Calculated properties

When a two-dimensional crystal of triclinic TiS$_2$I$_2$ (space group P$\bar{1}$, no. 2) (2 layers) is calculated with HSE06+D3, the theoretical VBM–CBM gap is 1.7 eV.

When scheelite-type ErCrO$_4$ is calculated with DFT-r2SCAN, the theoretical VBM–CBM gap is 0.0 eV.

We ran DFT-r2SCAN on an orthorhombic V$_2$Pd$_3$(110) slab (space group Cmcm, no. 63) (8.9 Å film) and found that its theoretical VBM–CBM gap is 0.0 eV.

We ran TM on monoclinic TaGaOCl₄ (space group C2, No. 5) and found that its theoretical VBM–CBM gap is 1.9 eV.

We ran SCAN on orthorhombic La$_5$Bi$_4$Sb (space group Immm, no. 71) and found that its theoretical VBM–CBM gap is 0.0 eV.

When tetragonal RhNi$_4$ (space group I4/m, no. 87) is calculated with DFT-HSE06, the theoretical VBM–CBM gap is 0.0 eV.

When trigonal MgPb$_2$S$_2$Se (space group P3m1, no. 156) is calculated with r2SCAN+rVV10, the theoretical VBM–CBM gap is 0.8 eV.

We ran DFT (LDA) on a two-dimensional crystal of orthorhombic scandium oxide bromide (space group Pmmn, no. 59) (1 layer) and found that its theoretical VBM–CBM gap is 3.1 eV.

When a monoclinic Ag$_3$Sn$_4$(001) slab (space group C2/m, no. 12) (16.6 Å film) is calculated with DFT-PBEsol, the theoretical VBM–CBM gap is 0.0 eV.

We ran DFT-HSE06 on a tetragonal V$_7$Si(100) slab (space group I4/mmm, no. 139) (4.2 Å film) and found that its theoretical VBM–CBM gap is 0.0 eV.

When orthorhombic La$_2$WN$_4$ (space group Fddd, no. 70) is calculated with DFT-PBEsol, the theoretical VBM–CBM gap is 1.4 eV.

When a tetragonal Ga$_2$AlNP$_2$(100) slab (space group I$\bar{4}$m2, no. 119) (7.3 Å film) is calculated with HISS, the theoretical VBM–CBM gap is 2.0 eV.

We ran PBEsol+DMFT on a rhombohedral CoPd$_3$(11$\bar{2}$0) slab (space group R$\bar{3}$m, no. 166) (5.4 Å film) and found that its theoretical VBM–CBM gap is 0.0 eV.

We ran DFT-HSE06 on trigonal Ba$_2$SrV$_3$O$_9$ (space group P$\bar{3}$m1, no. 164) (remark: doubtful) and found that its theoretical VBM–CBM gap is 0.0 eV.

When orthorhombic Rb$_2$GeClI$_3$ (space group Immm, no. 71) is calculated with DFT-r2SCAN, the theoretical VBM–CBM gap is 1.1 eV.

We ran DFT-PBEsol on a thin film exposing the (010) face of MgSc$_3$Zn (about 10 Å thick ({001} on the underlying tetragonal axes)) and found that its theoretical VBM–CBM gap is 0.0 eV.